Simulation summary

A complex of substitutional Au and a F interstitial (Au_Si–F_i) in c-Si (charge -1, spin 1/2, about Cs symmetry, nucleus: Si with 4 Si at 2.34 to 2.36 Å, 7.75 Å from the atom with the most spin, mean of 2 alike) was studied in r2SCAN on HSE06 geometries (remark: sensitive to the k-mesh; the isotropic part lacks core polarization), where its Fermi-contact hyperfine coupling a for silicon-29 equals -14.9 MHz and its anisotropic ²⁹Si hyperfine constant b (A∥ = a + 2b) equals -2.08 MHz.

Within HSE06, a complex of B at the Si position and B at the Si position (BSi–BSi) in quartz (SiO2) in P3_221 (charge -1, spin 1/2, about C1 symmetry, nucleus: Si with 4 O at 1.60 to 1.63 Å, 3.81 Å from the atom with the most spin) (remark: the isotropic part lacks core polarization) is found to have a Fermi-contact hyperfine coupling a for silicon-29 of -1.73 MHz and an anisotropic ²⁹Si hyperfine constant b (A∥ = a + 2b) of -0.57 MHz.

Within PBEsol on HSE06 geometries, a C monovacancy (VC) in 3C-SiC (3C polytype, charge +1, spin 1/2, about Cs symmetry, nucleus: Si with 4 C at 1.88 to 1.89 Å, 5.44 Å from the atom with the most spin, mean of 4 alike) (remark: not a gapped ground state in this method; the isotropic part lacks core polarization) is found to have a Fermi-contact hyperfine coupling a for silicon-29 of -3.90 MHz and an anisotropic ²⁹Si hyperfine constant b (A∥ = a + 2b) of -0.55 MHz.

Within HSE06, S on N's site in beta-Si3N4 in P63/m (charge -2, spin 1/2, on the N site with 3 Si at a mean 1.74 Å, about C1 symmetry, nucleus: Si with 4 N at 1.69 to 1.75 Å, 5.46 Å from the atom with the most spin) (remark: this charge is never the stable one; the isotropic part lacks core polarization) is found to have a Fermi-contact hyperfine coupling a for silicon-29 of -18.1 MHz and an anisotropic ²⁹Si hyperfine constant b (A∥ = a + 2b) of -1.03 MHz.